DFT results

At the transition-state theory on rev-vdW-DF2//r²SCAN+rVV10 level, the reaction Mo(C6H6)(C6H6·H)* + H2 → Mo(C6H6·H)(H2)* + C6H6 (with the co-reactant's H-H bond parted) on methylated amorphous SiO2 (a model of SiOCH), with 2.8 Si-CH3 and 1.4 OH per nm², carrying the product of O-H* + Mo(C6H6)2 → O-Mo(C6H6)(C6H6·H)* (1.45 nm² cell, gas at 10 Pa) (remark: not checked against measurements; a lower path may exist; one patch of a glass that a learned potential made; the adsorbed product is no minimum; the slab may have a lower form) shows a log10(r$_{net}$ / s⁻¹) per site at 150 °C, competing reactions neglected of -5.9, a log10(r$_{net}$ / s⁻¹) per site at 250 °C, competing reactions neglected of -4.1, a log10(r$_{net}$ / s⁻¹) per site at 350 °C, competing reactions neglected of -2.9 and a log10(r$_{net}$ / s⁻¹) per site at 450 °C, competing reactions neglected of -1.9.